DFT results

We ran r²SCAN on a Si dangling bond (backed by two Si and one Ge, a model of the Pb1 centre) near the interface of SiO<sub>2</sub> on Si<sub>0.75</sub>Ge<sub>0.25</sub>(001) strained to the silicon lattice (1.0 Å into the Si0.75Ge0.25 from interface 1, total charge +1, reaction: Si-F → bare Si + F in a nearby bond) (remark: one path at one site in one model; the bonds that change differ from those named; the products have a lower arrangement; not checked against measurements) and found that its E<sub>FS</sub> relative to neutral passivated site + hole at Si<sub>0.75</sub>Ge<sub>0.25</sub> VBM is 2.39 eV.